When WVGeSi3 in Cm, No. 8 is calculated with SOGGA11, the heat of formation is -0.20 eV per atom. We ran PBEsol on Zr3In in Pm-3n (remark: without LO-TO splitting) and found that its highest Γ-point phonon frequency is 237 cm⁻¹. Experimentally, ZnSe (cubic, F-43m) has a band gap of 2.67 eV (300 K). When zinc selenide in R3m, No. 160 is calculated with LC-ωPBE, the calculated direct band gap is 7.223 eV. When HfNb3P4 in Pm-3m, No. 221 is calculated with HSE06, the Hill shear modulus is 107.8 GPa, the VRH Young's modulus is 269.3 GPa, the elastic stiffness c11 is 465.3 GPa, the elastic stiffness c12 is 35.56 GPa, the elastic stiffness c44 is 65.29 GPa and the Poisson's ratio (Hill) is 0.249. We ran r2SCAN on Ag3AlGa2O6 in C2/m, No. 12 (lattice fixed to that of Na3AlGa2O6) and found that its lowest optical phonon frequency at Γ (imaginary shown as negative) is 77.33 cm⁻¹, its mean high-frequency relative permittivity is 4.977 and its directionally averaged long-wavelength refractive index is 2.231. When Sr2FeO2Cl2 in I4/mmm, No. 139 is calculated with PBEsol, the elastic stiffness c13 is 32.94 GPa, the elastic stiffness c33 is 67.71 GPa, the elastic stiffness c44 is 28.07 GPa, the maximum site-projected spin moment is 2.816 μB, the Poisson's ratio (Hill) is 0.262 and the vL (polycrystal) is 4.947 km/s. When WRu2Ni in P4/mmm, No. 123 is calculated with PBEsol, the lowest optical phonon frequency at Γ (imaginary shown as negative) is 119.9 cm⁻¹. When LiInSeS in I2_12_12_1, No. 24 is calculated with r2SCAN, the average electron effective mass is 0.28 mₑ. We ran HSE06 on CoPt2NiSi2 in R3m, No. 160 (biaxial ε∥ = +0.75%, (0001) plane) and found that its density of electronic states g(E) within roughly 0.2 eV on either side of the Fermi level is 0.209 states/eV per atom, its energy relative to the unstrained structure is 1.214 meV atom⁻¹ and its average in-plane stress (tensile positive) is 1.824 GPa. We ran PET-OMat-S (machine-learned potential) on HgBe3S2Se2 in Pmm2, No. 25 and found that its lowest optical phonon frequency at Γ (imaginary shown as negative) is 33.35 cm⁻¹. When CaMg2P2 in P-3m1, No. 164 (-2.4% [0001] uniaxial strain) is calculated with r2SCAN, the lattice constant a is 4.247 angstrom, the lattice constant c is 6.785 angstrom, the calculated density is 2.360 g/cm^3, the ⟨dNN⟩ is 2.650 angstrom, the shortest Ca–X distance (X in the first shell) is 2.990 angstrom and the largest Ca–ligand distance in the first coordination shell is 2.990 angstrom. When Ti3Ru4Al in R-3m, No. 166 is calculated with r2SCAN, the density of electronic states g(E) within roughly 0.2 eV on either side of the Fermi level is 0.514 states/eV per atom. When KCaScF6 in P-6 is calculated with LDA, the average volume per atom is 11.4 Å³/atom. We ran HSE06 on SrIrCoB2 in I-4m2, No. 119 and found that its lowest optical phonon frequency at Γ (imaginary shown as negative) is 100.3 cm⁻¹. We ran r2SCAN on Ti2CuSn in P4/mmm and found that its density of electronic states g(E) within roughly 0.2 eV on either side of the Fermi level is 0.939 states/eV per atom and its average vF is 3.110 10⁵ m/s. When D022 NbPd3 in I4/mmm (+3.6% shear strain between [110] and [001]) is calculated with HSE06, the lowest optical phonon frequency at Γ (imaginary shown as negative) is 135.6 cm⁻¹. When NaLiSeO4 in I-4, No. 82 is calculated with MS-B86bl, the heat of formation is -1.34 eV per atom. When Ir4PdAuZn6 in I4/mmm, No. 139 (-1% [001] uniaxial strain) is calculated with r2SCAN, the average volume per atom is 13.8 Å³/atom. When ordered In0.2Ga0.6Al0.2As0.4Sb0.6 in Cm, No. 8 (1.5 GPa) is calculated with r2SCAN, the calculated direct band gap is 0.662 eV. We ran SevenNet-l3i5 (machine-learned potential) on CoNi3Fe2 in P2/m, No. 10 and found that its bulk modulus is 202 GPa. We ran MACE-MPA-0 (machine-learned potential) on In3SbSe2 in I4/mmm, No. 139 and found that its Hill shear modulus is 20.37 GPa, its VRH Young's modulus is 52.32 GPa, its elastic stiffness c11 is 63.00 GPa, its elastic stiffness c12 is 37.61 GPa, its elastic stiffness c13 is 17.93 GPa and its elastic stiffness c33 is 91.55 GPa. When BiSb3STe5 in Pm, No. 6 is calculated with r2SCAN+rVV10, the directionally averaged hole effective mass (harmonic mean) is 0.126 mₑ. When PdAuAgIn in Pmmm, No. 47 is calculated with TPSS, the average volume per atom is 17.4 Å³/atom. We ran r2SCAN on NiAuPb2 in P-3m1 and found that its density of electronic states g(E) within roughly 0.2 eV on either side of the Fermi level is 0.556 states/eV per atom and its average vF is 6.978 10⁵ m/s. As measured, Pd5InP (P4/mmm) has a = 3.928, c = 6.917 Å (tetragonal). When Pd5InP in P4/mmm, No. 123 is calculated with r2SCAN, the calculated density is 10.37 g/cm^3, the ⟨dNN⟩ is 2.527 angstrom, the lattice constant a is 3.949 angstrom, the lattice constant c is 6.959 angstrom and the Pd-site bond distance averaged over the first neighbor shell is 2.674 angstrom. We ran LDA on AuGaSe2 in P4_2/m, No. 84 (+2% equibiaxial strain in (110), other strain components zero) (remark: doubtful: it relaxed to a cell whose proportions differ from the given one's by over 8%) and found that its calculated bandgap is 1.73 eV. When Ti3SeO5 in P31m is calculated with rVV10 (remark: without LO-TO splitting), the highest Γ-point phonon frequency is 600 cm⁻¹. We ran PBEsol on ordered ZnSe0.25Te0.75 in Amm2, No. 38 and found that its heat of formation is -0.45 eV per atom. When Rb3ScAl2Sb3H3 in R3, No. 146 is calculated with PET-OMat-S (machine-learned potential), the shear sound speed (polycrystalline) is 1.678 km/s and the θD from elastic constants is 181.2 K. We ran PBEsol on LiAgS in Cmme, No. 67 (remark: without LO-TO splitting) and found that its highest Γ-point phonon frequency is 387 cm⁻¹. When Ta2NbVS8 in Pmm2, No. 25 is calculated with rVV10, the bulk modulus is 52 GPa. When AgNiGaAl in P4mm, No. 99 is calculated with HSE06 (remark: without LO-TO splitting), the highest Γ-point phonon frequency is 286 cm⁻¹.